Crystal, Space group, Case, Method, Remark, Surface energy [J/m2], expt.
MnScGaS4, Pnma, (121) surface, r²SCAN, -, 0.6, -
W2OsN, P-6m2, (20-21) surface, r²SCAN, -, 2.8, -
Sc8Co7Rh, "Pm-3m, cubic", (110) slab, r²SCAN, -, 1.9, -
monoclinic TiO, -, (101) slab, PBEsol, -, 1.4, -
As2O2S, "P21/c, monoclinic", (010) slab, r2SCAN+rVV10, -, 0.1, -
Cs4PrDy2BiSeS7, "Cm, monoclinic", (11-1) slab, r²SCAN, -, 0.3, -
La3PdGa3Si2, "P-62m, hexagonal", (11-21) slab, r²SCAN, -, 1.0, -
V3B8, "C2/m, monoclinic", (100) slab, r²SCAN, -, 2.8, -
chalcopyrite ZnGeSb2, -, (101) slab, r²SCAN, -, 0.6, -
Co3Ge4Si3, Im-3m, "(321) surface, no spin", r²SCAN, -, 1.1, -
rhombohedral GeTe, -, (11-20) slab, r2SCAN+rVV10, -, 0.5, -
BaGa3AlThN6, P1, (1-10) surface, r²SCAN, may be polar, 1.2, -
alpha-B2O3, "P3121, trigonal", (10-11) slab, r²SCAN, -, 0.4, B2O3 (phase not stated): mean surface energy = 0.096 J/m² (solid)
CsCuO(O2), "P21/c, monoclinic", (111) slab, r2SCAN+U, -, 0.1, -
GeSbTe3, R-3, (0001) surface, r2SCAN+rVV10, -, 0.1, -
AgSi2P3, "Cmc21, orthorhombic", (311) slab, r²SCAN, may be polar, 0.6, -
LuMg2S3, "P-3m1, trigonal", (0001) slab, r2SCAN+rVV10, -, 0.8, -
Ni3SiO6, R3, (0001) surface, r2SCAN+U, -, 1.1, -
TlAu3S2, "Ima2, orthorhombic", (110) slab, r²SCAN, -, 0.5, -
MgIn4Se7, "P21, monoclinic", (20-1) slab, r²SCAN, -, 0.3, -
DyNi3Al9, "R32, rhombohedral", "(10-14) slab, ISPIN = 1", r²SCAN, -, 1.8, -
ScHf3Be4Ge4, "P-6m2, hexagonal", (30-31) slab, PBEsol, -, 2.0, -
Hf5Ir3B, P63/mcm, (10-11) surface, PBEsol, -, 2.1, -
Ca2PdO4, Pbam, (101) surface, r²SCAN, -, 1.4, -
Zn3TeO6, R-3, (14-50) surface, r²SCAN, -, 1.0, -
AlGe8As, "R3m, rhombohedral", (11-20) slab, r2SCAN+rVV10, -, 1.3, -
ordered SnAs1.5P0.5, "Pbam, orthorhombic", (010) slab, r²SCAN, -, 0.1, -
K5Sr2O2, "P4/mmm, tetragonal", (001) slab, r²SCAN, -, 0.1, -
ordered GeSe0.5S0.5, "R3m, rhombohedral", (11-20) slab, r2SCAN+rVV10, -, 0.4, -
TiWC2, "P63/mmc, hexagonal", (20-23) slab, r²SCAN, -, 2.9, -
Ca3ZrTi2Si3O15, "C2/c, monoclinic", (100) slab, r²SCAN, -, 0.8, -
In2BrCl2, "P4/mmm, tetragonal", (212) slab, r2SCAN+rVV10, perhaps lowered by a distortion, 0.0, -